Simulation summary

Co4CuGa5 [P4/mmm], (110) surface, 8.0 Å film
functional: r2SCAN+rVV10
remark: doubtful
spin polarization near the Fermi level: -25.82 %

NiI3 [R-3], sheet, 2 layers
functional: r2SCAN+D3(BJ)
spin polarization near the Fermi level: 87.98 %
largest local spin magnetic moment μ_spin: 1.174 μ_B

Sc2Co3Si [P6_3/mmc], (10-10) facet, 4.3 Å film
functional: HSE
remark: doubtful
spin polarization near the Fermi level: 27.44 %

Tm2Pd2In [P4/mbm], (100) facet, 3.8 Å film
functional: GGA-PBEsol
spin polarization near the Fermi level: -84.87 %
largest local spin magnetic moment μ_spin: 1.288 μ_B

BaMnIrAs2 [I-4m2], (100) facet, 7.9 Å film
functional: r²SCAN
remark: not the ground state; doubtful
spin polarization near the Fermi level: 4.97 %

Heusler NbCo2Al [Fm-3m]
functional: HSE
remark: doubtful
spin polarization near the Fermi level: 38.48 %

RhNi3 [Pm-3m], (111) facet, 8.2 Å film
functional: HSE
spin polarization near the Fermi level: -24.71 %
largest local spin magnetic moment μ_spin: 1.197 μ_B

RhCu2 [P-3m1], point defect Fe_Rh, 1 in 9
functional: HSE
remark: doubtful
spin polarization near the Fermi level: -3.82 %
total spin magnetic moment of the cell: 3.259 μ_B

VAu3 [Pm-3m]
functional: OFR2
spin polarization near the Fermi level: 57.02 %
largest local spin magnetic moment μ_spin: 2.569 μ_B

NbRu3, (0001)-oriented slab, about 9 Å thick, with Co for the outermost Ru
functional: HSE
spin polarization near the Fermi level: 6.67 %
largest local spin magnetic moment μ_spin: 1.955 μ_B

cubic BaFeO3 [Pm-3m], Zr substituting for Ba, 1 in 8
functional: HSE
remark: doubtful
spin polarization near the Fermi level: 99.96 %

V3Al [Pm-3n], point defect Mn_Al, 1 in 8
functional: r²SCAN
spin polarization near the Fermi level: -13.18 %